Compound & Symmetry & Functional & Result \\
\hline
Li4Dy3ScS8 & R-3m & r²SCAN shifted to the HSE06 gap & RI (long-wavelength limit) 2.36; clamped-ion dielectric permittivity ε(∞) 5.59; RI at 589 nm 2.50; long-wavelength birefringence 0.109; Δn(589 nm) 0.139; energy at which direct absorption first reaches 1 per micrometre 3.61 eV \\
GdScO3 & R-3 & r²SCAN & O 2p orbital occupancy per atom 4.9; centroid of the occupied O 2p PDOS (E_VBM = 0) -1.53 eV \\
monoclinic Au2Mg3Sr2 & C2/m & r²SCAN & average volume of strontium atoms by Bader partitioning 22.1 Å^3; average volume of magnesium atoms by Bader partitioning 14.6 Å^3; average volume of gold atoms by Bader partitioning 48.1 Å^3 \\
Li2Co12P7 & P-6 & r²SCAN & nearest-neighbour bond length d(Co–P) 2.11 Å; nearest-neighbour bond length d(Li–P) 2.69 Å \\
Cs3Zr7BCl20 & R-3c & r²SCAN+rVV10 & electron band mass 18.00 m_e \\
rhombohedral Al4IrRh2La & R-3m & r²SCAN & mean atomic volume 17.5 Å^3/atom \\
orthorhombic GaPtPr & Pnma & r²SCAN & absorption cross section per unit volume of a small sphere in water from 400 to 700 nm 21 μm²/μm³; absorption cross section per unit volume of a small sphere in water from 700 to 1350 nm 5.2 μm²/μm³ \\
AgMnOS & P4/nmm & r²SCAN & nearest-neighbour bond length d(Mn–O) 2.00 Å; nearest-neighbour bond length d(Mn–S) 2.38 Å; nearest-neighbour bond length d(Ag–S) 2.64 Å \\
trigonal PuKCsCl6 & P-31c & r²SCAN+rVV10 shifted to the HSE06 gap & RI (long-wavelength limit) 1.62; clamped-ion dielectric permittivity ε(∞) 2.62; RI at 589 nm 1.65; long-wavelength birefringence 0.036; Δn(589 nm) 0.043; Abbe number V_d 28 \\
triclinic C28H18N4O2 & P-1 & r²SCAN+rVV10 & average volume of carbon atoms by Bader partitioning 10.2 Å^3; average volume of hydrogen atoms by Bader partitioning 6.3 Å^3; average volume of oxygen atoms by Bader partitioning 14.3 Å^3; average volume of nitrogen atoms by Bader partitioning 22.3 Å^3 \\
monoclinic CoSeO4·H2O & C2/c & r²SCAN+U & K_0 54 GPa \\
TaC10N2H10Cl4 & C2/m & HSE & maximum absolute local magnetic moment on Ta (atomic-sphere integration) 0.41 μ_B \\